Simulation summary

## RuTi (space group Pm-3m), Ni solute, Δμ<sub>i</sub> ≤ 0 and vacancy E<sub>f</sub> ≥ 0 as the only bounds on the rich limits, no limits from other compounds
optB86b-vdW on r2SCAN geometries results
remark: the same calculation in r2SCAN missed its lab check; this route is in doubt
equilibrium activation energy Q for diffusion via Ru vacancies in the Ru-rich limit, measured from its lowest-energy site: 6.94 eV
Q (V_Ti mechanism, equilibrium, Ru-rich, from the most stable site): 4.76 eV
Q (V_Ru mechanism, equilibrium, Ti-rich, from the most stable site): 4.91 eV
equilibrium activation energy Q for diffusion via Ti vacancies in the Ti-rich limit, measured from its lowest-energy site: 8.85 eV

## non-crystalline Ga<sub>2</sub>O<sub>3</sub>, Ga atom (bonded to 4 O; 3.20 Å from the defect) at interstitial H (charge -1; as a hydroxyl; nearest metals Ga at 2.5 Å, Ga at 2.5 Å, Ga at 2.7 Å, Ga at 3.2 Å and Ga at 3.2 Å)
HSE06 on r2SCAN geometries results
remark: such values missed their lab check; a learned potential made the glass; metals trap two of the electrons
⁷¹Ga quadrupolar coupling constant C_Q: -16.6 MHz

## interstitial O near the SiO<sub>2</sub>/Si(111) interface, 2.8 Å into the Si from interface 1, bonded to 2 Si at charge 0, Fermi level at the VBM of Si, against O2 molecules
HISS results
remark: one site in one model; not checked against measurements
ΔE<sub>f</sub>, charge state 0: -3.11 eV

## α-cristobalite SiO<sub>2</sub>(101) with a single-silanol density of 4.9 nm⁻², band of the antisymmetric Si-O stretch of O bonded to two Si (one mode per cell) at the reacting site before the step O-SiMe3* + GaMe3 → O-GaMe2* + SiMe4 (earlier: SiMe3(NMe2) binds at O-H and loses NMe2 as HNMe2), slab model with a cell area of 1.6 nm²
rev-vdW-DF2 results
remark: not checked against measurements
integrated IR absorption intensity per cell, polarised along the surface normal: 310 km/mol

## ZrO<sub>2</sub> (polar orthorhombic Pca2₁) doped with Al on 12.5% of the cation sublattice and charge-balanced by vacancies on 3.12% of O sites, film constrained in plane to the (001) net of the polar phase, biaxially strained by 0%, own lowest-energy orientation, alloy modeled by one Zr<sub>28</sub>Al<sub>4</sub>O<sub>62</sub> SQS
r2SCAN+rVV10 results
remark: not checked against measurements; the best-oriented polar phase is strongly distorted
theoretical bandgap energy (counting any defect levels): 4.25 eV

## dimolybdenum nitride (Mo<sub>2</sub>N) (space group I4<sub>1</sub>/amd), Be diffusing interstitially
r2SCAN results
Bader charge of Be in the lowest-energy configuration: 0.95 e
Be magnetic moment in the lowest-energy configuration: 0 μB
relaxation volume Ω<sub>rel</sub> of the lowest-energy state: 8.2 Å3
minimum Be-Mo distance in the ground state: 2.18 Å

## splitting of surface-bound SiH<sub>3</sub>Cl into adsorbed SiH<sub>2</sub>Cl and one hydrogen adatom on the silicon-terminated (10-12) face of TaSi<sub>2</sub> precovered with 7.9 bromine atoms per square nanometer, periodic surface cell of 1.53 square nanometres
harmonic transition-state theory on r2SCAN+rVV10//rev-vdW-DF2 results
remark: the same calculation in rev-vdW-DF2 missed its lab check on clean surfaces' barriers; the surface itself rearranges; an adsorbed state may be short-lived; the layer has a lower arrangement that the search missed; may include a further rebuilding of the surface
log10 k<sub>fwd</sub> (s⁻¹) at 200 °C: -0.9
log10 k<sub>fwd</sub> (s⁻¹) at 300 °C: 1.1
log10 k<sub>fwd</sub> (s⁻¹) at 400 °C: 2.5

## amorphous Ga-Zn oxide (Ga:Zn = 1:2), O atom (bonded to 2 Ga and 1 Zn at 1.81 to 1.96 Å), defect-free, quenched sample 3
LAK on r2SCAN geometries results
remark: such values missed their lab check; a learned potential made the glass
C_Q(¹⁷O): 5.38 MHz